Calculated properties

compound, symmetry, theory, mean Bader charge on zirconium atoms [e], mean Bader charge on cobalt atoms [e], mean Bader charge on zinc atoms [e]
ZrCo₆Zn₆, Immm, r²SCAN, 1.63, -0.24, -0.03